the transition state in the aqueous cleavage of the V-O bond of VO(OH)2-OVO(OH)2 (a cluster model of V2O5) by acid hydrolysis with H3O⁺ (3 further explicit waters, etchant at 1 mol/L, hydrolysis; at this point: V-O breaks) was studied in ωB97M-V/SMD//B3LYP-D4, where its V-O Wiberg bond order (bond to the leaving group) equals 0.03, its intrinsic atomic orbital charge on the central V equals 1.45 e and its intrinsic atomic orbital charge on the leaving O equals -0.73 e.